Compound; Space group; System; Method; Remark; Result
orthorhombic NbPd2; Immm; -; SevenNet-l3i5 (machine-learned potential); -; lowest optical phonon frequency at Γ (imaginary shown as negative) 127.2 cm^-1
cubic Ni2O4Sn; Fd-3m; same cell size and shape as Ni2GeO4; PBEsol+U; -; net magnetization 0.57 μ_B/atom
tetragonal BaMn2Sn2; I4/mmm; -; GGA-PBEsol; without LO-TO splitting; maximum zone-center phonon frequency (no LO-TO splitting) 213 cm^-1
CuInTe2; I-42d; +3.6% shear strain between [110] and [001]; GGA-PBEsol; -; lowest optical phonon frequency at Γ (imaginary shown as negative) 47.92 cm^-1
cubic CaF6Ti; Fm-3m; -; GGA-PBEsol; without LO-TO splitting; maximum zone-center phonon frequency (no LO-TO splitting) 645 cm^-1
V4SiGe3; R3; -; GGA-PBEsol; -; "DOS within ~0.4 eV of EF 0.631 states/eV per atom; VRH shear modulus G 88.28 GPa; VRH-averaged elastic modulus E 226.9 GPa; maximum phonon frequency at Γ (simulation cell) 433.6 cm^-1; alloy formation enthalpy from the P213 parent compounds VGe and VSi 7.057 meV/atom; polycrystalline Poisson's ratio ν (Hill average) 0.285"
rhombohedral ordered Mg0.4Cd0.4Hg0.2Te; R3m; under biaxial strain of -3.6% in the (0001) plane; HSE; -; lowest optical phonon frequency at Γ (imaginary shown as negative) 18.47 cm^-1
SnPbHf2O6; R3m; -; r²SCAN; -; average volume per atom 14.4 Å^3/atom
orthorhombic ordered Al0.5Ga0.5O; Imm2; -; LDA (VWN); doubtful: it includes the strain energy of another functional's geometry; alloy formation enthalpy from the Immm parent compounds GaO and AlO -52.11 meV/atom
rhombohedral FeHf2Mn3; R-3m; -; GGA-PBEsol; -; formation energy -0.31 eV/atom
GaAl4AsSb4; R3m; +1.5% biaxial strain in the (0001) plane; HSE; -; "calculated smallest valence-to-conduction band gap at the same k-point 0.376 eV; elastic strain energy 4.945 meV/atom; mean in-plane stress (negative in compression) 1.861 GPa"
orthorhombic ordered In0.25Ga0.5Al0.25As; Pmm2; same cell size and shape as InGa2AlP4; DD-RSH-CAM; -; calculated smallest valence-to-conduction band gap at the same k-point 1.944 eV
1:2 ordered perovskite Ba3CaO9Ta2; -; -; OFR2; -; average volume per atom 14.5 Å^3/atom
SrMg2H6; P4/mmm; at 16 GPa; optB86b-vdW; without LO-TO splitting; maximum zone-center phonon frequency (no LO-TO splitting) 2356 cm^-1
trigonal CaHgS3Zn; P3m1; -; GGA-PBEsol; -; formation energy -0.88 eV/atom
orthorhombic MoPd2Si3Zr3; Amm2; -; PET-OMat-S (machine-learned potential); without LO-TO splitting; maximum zone-center phonon frequency (no LO-TO splitting) 353 cm^-1